With r²SCAN+rVV10, we obtain for COSP₇F₃₅ (P3m1) a shear modulus G of 6 GPa and a Young's modulus E of 15 GPa.

With r²SCAN+rVV10, we obtain for La32RuBi15Sb16 (Pm-3m) a shear modulus G of 31 GPa and a Young's modulus E of 78 GPa.

Calculations on lutetium carbodiimide (R3̄c) with DFT-r2SCAN yield a shear modulus G of 27 GPa and a Young's modulus E of 72 GPa.

Calculations on RuCrCa₆N₆ (R3) with DFT-r2SCAN yield a shear modulus G of 60 GPa and a Young's modulus E of 150 GPa.

Calculations on ThHf2N2 (R-3m) with DFT-r2SCAN yield a shear modulus G of 108 GPa and a Young's modulus E of 268 GPa.

With DFT-r2SCAN, we obtain for CdMn₅Sb₃ (P4/nmm) a shear modulus G of 29 GPa and a Young's modulus E of 76 GPa.

Calculations on AlHf₃C₂ MAX phase (P6₃/mmc) with DFT-r2SCAN yield a shear modulus G of 131 GPa and a Young's modulus E of 311 GPa.

With r²SCAN+rVV10, we obtain for AgCuGaAlS4 (I-4) a shear modulus G of 27 GPa and a Young's modulus E of 74 GPa.